DFT results

With WC, we obtain for Fe4PtAl5 intermetallic (P4/mmm) (remark: doubtful: it includes the strain energy of another functional's geometry) a heat of formation of -0.5 eV per atom.

Calculations on Hf4Fe3Pt intermetallic (P4/mmm) with PBEsol yield a heat of formation of -0.5 eV per atom.

Calculations on Hg2Cd2S3Se (P4/mmm) with r²SCAN (remark: doubtful) yield a heat of formation of -0.4 eV per atom.

With optB88-vdW, we obtain for the manganese cobalt aluminum germanide Mn2Co4AlGe (R-3m) (remark: doubtful: it includes the strain energy of another functional's geometry) a heat of formation of -0.3 eV per atom.

With LDA, we obtain for Ni4Ag3 intermetallic (I4/mmm) (remark: doubtful: it includes the strain energy of another functional's geometry) a heat of formation of 0.2 eV per atom.

With TPSS, we obtain for AlPO4 (P21) (remark: doubtful: it includes the strain energy of another functional's geometry) a heat of formation of -2.7 eV per atom. Experiment gives AlPO4 (phase not stated) a formation enthalpy of -1733.8 kJ/mol, or -2.9949 eV/atom (single crystal, 298 K).

Calculations on ordered Zr0.75Ti0.25O2 (Cmmm) with r²SCAN yield a heat of formation of -3.6 eV per atom.

Calculations on the magnesium platinum boride Mg2Pt4B (Cmmm) with HSE06 (remark: doubtful: it includes the strain energy of another functional's geometry) yield a heat of formation of -0.7 eV per atom.